Calculated properties

At the r2SCAN, averaged at 300 K level, Ca1 O6 Rb2 Te2 in R-3m shows a direction-averaged hole mass of 5.49 mₑ.

At the r2SCAN+rVV10, averaged at 300 K level, Ge2 Se1 Te1 in P21/m shows a direction-averaged hole mass of 0.59 mₑ.

According to r2SCAN+D4, averaged at 300 K, Cu2 Hg1 I4 in I-4 has a direction-averaged hole mass of 1.18 mₑ.

According to r2SCAN, averaged at 300 K, S1 Se5 in P2/c has a direction-averaged hole mass of 0.27 mₑ.

According to r2SCAN+rVV10, averaged at 300 K, Ca1 Cl2 Cs1 I1 in Cmcm has a direction-averaged hole mass of 1.09 mₑ.

According to r2SCAN, averaged at 300 K, calcium ferrite-type SrIn2O4 has a direction-averaged hole mass of 4.23 mₑ.

According to r2SCAN+D4, averaged at 300 K, alpha-ZrNCl in Pmmn has a direction-averaged hole mass of 0.76 mₑ.

At the r2SCAN+rVV10, averaged at 300 K level, Au3 I1 Te1 in P21/m shows a direction-averaged hole mass of 0.24 mₑ.